First-principles data

ZrPtSi (zirconium platinum silicide) (P4_222, No. 93); PBE; DOS within ~0.4 eV of EF 0.662 states/eV per atom
NiZnO2 (nickel zinc oxide) (P-4m2, No. 115); PBEsol (remark: not the ground state); DOS within ~0.4 eV of EF 0.742 states/eV per atom; highest spin magnetic moment among all atomic sites 1.068 μB